{"compound": "cubic Sr2CdWO6", "method": "DFT-PBE", "electron band mass [m_e]": 2.01}